Simulation summary

DFT-LDA predicts that Os substituting for Fe in FeSi2 (P4/mmm) (1 in 8) has a substitution energy of 1.17 eV.
DFT (PBEsol) predicts that the hafnium aluminum carbide HfAlC2 (P4/mmm) has a density of states within about 0.4 eV of the Fermi level of 0.523 states/eV per atom.
DFT-LDA predicts that a NaCl-type GaTe(001) slab (14.5 Å slab) has a work function of 4.89 eV.
HLE17 gives Si2Te2I (P-1) a calculated widest gap near the Fermi level of 1.497 eV and a calculated gap between filled and empty levels of 1.497 eV.
PET-MAD-S 1.6 (machine-learned potential) gives MgCd2S2Te (P3m1) a bulk modulus of 50 GPa.
SevenNet-0 (machine-learned potential) predicts that substitutional Nb on the Zr site (site 2 of 3) in zirconium tungsten aluminum carbide Zr3W3Al2C4 (P3m1) (1 out of 12) has a substitution energy of 0.26 eV.
HLE17 predicts that the (11-20) surface of NaBC (P63/mmc) (5.6 Å film) has a calculated smallest direct gap of 1.442 eV.
r2SCAN meta-GGA gives a neutral Se vacancy defect (site 2 of 4) in molybdenum vanadium selenide Mo3VSe8 (Pmm2) (24-atom supercell, elemental reference states) (remark: doubtful: it includes the strain energy of another functional's geometry) a formation energy of 2.61 eV.
r2SCAN+D3(BJ)-ATM gives the (101) facet of Pd-Ag compound Pd4Ag3 (I4/mmm) (8.3 Å slab) (remark: doubtful: it includes the strain energy of another functional's geometry) a surface energy of 1.71 J/m².
DFT-LDA predicts that Te substituting for I in PbBrI (R-3m) (1 in 8) (remark: doubtful: the moment doesn't fit the electron count, so bands are partly filled on this k-mesh) has a calculated widest gap near the Fermi level of 1.403 eV and a calculated gap between filled and empty levels of 0.000 eV.
HSE06 hybrid DFT gives the (100) facet of cadmium tin selenide Cd3SnSe4 (I-42m) (12.5 Å slab) a surface energy of 0.49 J/m².
DFT (PBEsol) predicts that the (0001) facet of Ti-Co compound TiCo3 (P63/mmc) (6.2 Å slab) has a density of states within about 0.2 eV of the Fermi level of 1.130 states/eV per atom, a spin polarisation near the Fermi level of -53.41 % and a largest spin moment on one atom of 1.276 μB.
HSE06 hybrid DFT gives a neutral Mg vacancy (site 5 of 5) in Mg15Sb (P-6m2) (48-atom cell) a density of states within about 0.4 eV of the Fermi level of 0.346 states/eV per atom.
mBEEF predicts that the lanthanum indium lead germanide La6InPbGe (P-6) (remark: doubtful: it includes the strain energy of another functional's geometry) has a formation energy of -0.58 eV per atom.
HSE06 hybrid DFT gives substitutional Ti on the Nb site in ordered KTa0.5Nb0.5O3 (Cm) (1 out of 4) a calculated widest gap near the Fermi level of 3.221 eV, a calculated gap between filled and empty levels of 0.000 eV and a largest spin moment on one atom of 0.102 μB. As measured, undoped KTa0.5Nb0.5O3 (alloy) has a band gap of 3.6 eV.
HSE06 hybrid DFT gives the Nb-Mn-Pt compound Nb2Mn3Pt (R-3m) a density of states within about 0.4 eV of the Fermi level of 0.556 states/eV per atom.